Computed values

BaAg$_{2}$GeS$_{4}$ (I222)
functional: r²SCAN
net magnetic moment μ: 0.00 μ_B/atom

CsBa$_{6}$Ru$_{3}$Os$_{2}$O$_{18}$ (P-3m1)
functional: GGA-PBEsol
net magnetic moment μ: 0.01 μ_B/atom

Ti2MoTe2S4 (R-3m), (0001) surface
functional: r²SCAN+rVV10
work function Φ: 4.97 eV

KTe$_{2}$ (I4/mcm)
functional: r²SCAN
crystallographic density D$_{x}$: 4.38 g/cm³
atomisation energy per atom: 2.44 eV per atom
DOS at the Fermi level: 0.349 per eV per atom

NaSiAsTe (Pca2$_{1}$)
functional: r²SCAN
volume: 27.5 Å³/atom

HfTaN$_{3}$ (R-3)
functional: r²SCAN
bulk modulus B: 259 GPa

Co2HfAl (Fm-3m)
functional: r²SCAN
formation enthalpy: -0.55 eV per atom

Li$_{2}$La$_{8}$Si$_{6}$O$_{24}$(O$_{2}$) (P-3)
functional: r²SCAN
crystallographic density D$_{x}$: 5.04 g/cm³
energy above the convex hull of competing phases: 13 meV/atom
atomisation energy per atom: 6.60 eV per atom

NaTh$_{2}$O$_{2}$Te$_{2}$Cl (I4/mmm)
functional: HSE
calculated energy band gap: 1.54 eV

NbTcO$_{4}$ (Pbcn), (101) face
functional: r²SCAN
work function Φ: 4.76 eV

LiBa$_{2}$LuH$_{4}$O$_{2}$ (P4/mmm)
functional: r²SCAN
volume: 14.8 Å³/atom

Ra$_{3}$GaN$_{3}$ (P4/mmm)
functional: r²SCAN
crystallographic density D$_{x}$: 7.35 g/cm³
energy above the convex hull of competing phases: 92 meV/atom
atomisation energy per atom: 3.52 eV per atom